- Cu9Ag (Pmmm, No. 47), neutral missing copper atom: DFT-r2SCAN change of the net moment by a vacancy 0.00 μB
- MgZr6Sn (P-6m2, No. 187): DFT-r2SCAN volume 22.4 Å³/atom
- wurtzite-stannite Cu2ZnSiS4: DFT-r2SCAN electronic permittivity by r2SCAN 6.64
- CoNiSi (Pnma), neutral Co vacancy: DFT-r2SCAN change of the net moment by a vacancy 1.76 μB
- Nb3W2B6 (Cmmm), (081) surface: DFT-r2SCAN work function 4.59 eV
- BaPt4As6 (C2/c, No. 15): DFT-r2SCAN theoretical least direct gap 0.43 eV
- TiVIr2 (111) (Cmcm, No. 63): DFT-r2SCAN surface energy 2.73 J/m2
- TbTe3 (Cmcm), (010) surface: rev-vdW-DF2 work function 5.02 eV